PBEsol ΔSCF on r2SCAN+rVV10 geometries predicts that a Ga atom (bonded to 3 C, and to O of the surface) of intact adsorbed Ga(iPr)3 on (101) face of alpha-cristobalite SiO₂ carrying 4.9 hydroxyls per square nanometre as single silanols (coverage = 0.61/nm2) (remark: its lab check passed, but had no case like this; its calibration, in a metal, may not carry over) has a Ga 2p3/2 binding energy (referenced to the vacuum level of the adsorbate-free surface, calibrated to one measured line) of 1121.26 eV.

optB88-vdW//rev-vdW-DF2 predicts that an adlayer of Me-amd on Al/Cu-terminated θ-CuAl2(101) (1.41 nm² cell, Me-amd: N,N'-dimethylacetamidinate) (remark: not checked against measurements; the surface itself rearranges) has a coverage-dependent average formation energy per adsorbate, θ = 2.1 nm⁻², relative to CH₄, NH₃ and H₂ in the gas phase of 2.71 eV and a coverage-dependent average formation energy per adsorbate, θ = 2.8 nm⁻², relative to CH₄, NH₃ and H₂ in the gas phase of 2.75 eV.